Simulation summary

| Crystal | Space group | Case | Method | Result |
|---|---|---|---|---|
| ClPbRbSnTe$_2$ | Pmn2$_1$ | - | HSE06 | volume 36 Å³/atom |
| BCuSSe | Pna2$_1$ | - | r²SCAN | calculated band gap 1.9 eV |
| Li$_2$O$_6$TeTi (0001) surface | R$\bar{3}$ | same orientation, cut at a different position | r²SCAN | surface energy 0.3 J/m2 |
| O$_8$PoTh$_3$ | Pm$\bar{3}$m | - | r²SCAN | density 9.95 g/cm³; energy above competing phases 42 meV/atom; cohesive energy 6.94 eV/atom |